Computed values

DFT (r2SCAN) gives La6ZnInC2 [P4/mmm] a density of states within about 0.2 eV of the Fermi level of 0.868 states/eV per atom.
DFT (PBEsol) predicts that MoTi2N3 [No. 164] (at 20 GPa) has a density of states within about 0.2 eV of the Fermi level of 0.464 states/eV per atom.
DFT (PBE) gives TaN [P63/mmc] (on the lattice of HfN) a density of states within about 0.2 eV of the Fermi level of 0.273 states/eV per atom.
DFT (PBEsol) predicts that MoTiNbN3 [No. 38] (+0.8% biaxial strain in the (001) plane) has a density of states within about 0.2 eV of the Fermi level of 0.115 states/eV per atom, an energy relative to the unstrained cell of 2.833 meV/atom and a mean in-plane stress, positive in tension of 6.138 GPa.